First-principles data

formula	space group	case	method	result
α-quartz BeF₂	-	temperature: 300	Boltzmann equation in the hybrid HSE06	mean lattice thermal conductivity at 300 K by the Boltzmann equation in HSE06 1.99 W/(m K); lattice thermal conductivity in its worst direction at 300 K by the Boltzmann equation in HSE06 1.75 W/(m K); ratio of the best direction's lattice thermal conductivity to the worst's at 300 K by the Boltzmann equation in HSE06 1.40; mean width of the phonons, as a share of their frequency, at 300 K by the Boltzmann equation in HSE06 6.50 %; share of the lattice thermal conductivity that is tunnelling between modes at 300 K by the Boltzmann equation in HSE06 28.00 %
Ca₂AsBr	R-3m, rhombohedral	-	Boltzmann equation in r²SCAN+rVV10	share of the lattice thermal conductivity that is tunnelling between modes at 300 K by the Boltzmann equation in r2SCAN 4.87 %; ratio of the best direction's lattice thermal conductivity to the worst's at 300 K by the Boltzmann equation in r2SCAN 1.47; lattice thermal conductivity in its worst direction at 300 K by the Boltzmann equation in r2SCAN 1.58 W/(m K); mean width of the phonons, as a share of their frequency, at 300 K by the Boltzmann equation in r2SCAN 2.77 %; mean lattice thermal conductivity at 300 K by the Boltzmann equation in r2SCAN 2.07 W/(m K)